Simulation summary

2H-copper aluminum oxide (P6_3/mmc, #194)
functional: a photodiode's simulation (drift-diffusion, with HSE06's gap and AMSET on r2SCAN's bands)
QE at 470 nm: 0.00 %